Computed values

O interstitial at the asymmetric Σ27 (1 -4 1)/(-11 -4 5) grain boundary in fcc Rh (35.4° misorientation), site ranked 1 of 146 from the most stable by a learned potential, 1.09 solute atoms per nm² by r2SCAN + Landauer transport (remark: this method missed its lab check on pure metals' clean boundaries) → excess specific resistance relative to the clean boundary -0.006 fΩ m², resistance–area product (RA) 0.440 fΩ m², R̄ (incident from (1 -4 1) grain) 51.0 %, R̄ (incident from (-11 -4 5) grain) 50.7 %, Landauer G/A 1.157 ×10¹⁵ S/m²
TiN (Fm-3m), in uniaxial strain normal to (100), lateral lattice held by r2SCAN meta-GGA → length of the most stretched Ti–N bond at 0% tensile strain 2.116 Å, length of the most stretched Ti–N bond at 1.2% tensile strain 2.141 Å, length of the most stretched Ti–N bond at 3% tensile strain 2.179 Å, length of the most stretched Ti–N bond at 6% tensile strain 2.243 Å
Al(111) clean surface, reaction SiMe3(NMe2) → SiMe3* + NMe2* (dissociative adsorption), 1.10 nm² cell by RPBE//r2SCAN+rVV10 (remark: r2SCAN+rVV10 missed its lab check on barriers) → activation energy with respect to the adsorbed reactant 1.47 eV, transition state energy with respect to the isolated reactants 1.91 eV, reverse reaction barrier 0.95 eV, overall barrier height, largest energy difference between any state and a later, higher one 1.91 eV
the reaction Ni(PF3)4(g) + Al(CH3)3(g) + 3/2 H2(g) → NiAl(s) + 4 PF3(g) + 3 CH4(g) by ωB97M(2) with measured sublimation enthalpies and rev-vdW-DF2's formation energy of the solid (remark: the same calculation in ωB97M-V missed its lab check) → enthalpy change of the reaction at 298 K 0.70 eV